| Formula | System | Functional | Remark | Mean energy of the lowest majority-spin Ce f level in the conduction band (above the valence band edge) [eV] | Bottom of the lowest majority-spin Ce f level in the conduction band (above the valence band edge) [eV] | Top of the lowest majority-spin Ce f level in the conduction band (above the valence band edge) [eV] | Filling of the lowest majority-spin Ce f level in the conduction band [%] | Share on Ce of the lowest majority-spin Ce f level in the conduction band [%] |
|---|---|---|---|---|---|---|---|---|
| MgZnO₂ (Pmc21) with Ce replacing 6.25% of the Mg atoms, i.e. 1.3×10²¹ Ce atoms per cm³ | ordered-alloy model without spin-orbit coupling, periodic arrangement of neutral dopant atoms, undoped bulk r2SCAN cell dimensions | TASK on r²SCAN geometries | not checked against measurements | 4.14 | 4.14 | 4.14 | 100 | 99 |